DFT results

1. InGaZnO4 (P2/m), interstitial Ga, with its cations ordered, net spin 0 μB at charge +3 and 1 μB at charge +2, in a metastable form at charge +3: HISS (remark: the same atoms are lower as another defect; one charge is never the lowest (negative U); such values missed their lab check) vertical photoionisation energy for electron release from charge state +2 1.99 eV, vertical photoluminescence energy for hole capture at charge +2 2.05 eV
2. gaseous WI5, name: tungsten pentaiodide: r²SCAN-D4//ωB97X-D3(BJ) (remark: not checked against measurements; a ground state's spin is unsure; the ion may have a lower form) adiabatic ionization energy 7.64 eV
3. the reaction Rh(MeCp)(chd)(g) + 1/4 CH3CH2OH(g) → Rh(s) + C6H6(g) + 1/4 CH2CO(g) + 3 C2H2(g) + 2 H2(g), chd: 1,3-cyclohexadiene: rev-vdW-DF2 (remark: this method missed its lab check, putting depositions too far uphill) reaction energy without zero-point or thermal corrections 7.34 eV, free energy change of the reaction at 200 °C, 1 bar of each gas 3.02 eV, free energy change of the reaction at 300 °C, 1 bar of each gas 2.27 eV, free energy change of the reaction at 400 °C, 1 bar of each gas 1.51 eV
4. dissociative electron capture by gaseous TaCl3(NH2) to form the TaCl3⁻ anion and neutral NH2: PBE0-D3(BJ)//ωB97X-D3(BJ) (remark: not checked against measurements; a ground state's spin is unsure) 0 K thermochemical limit for the reaction 2.67 eV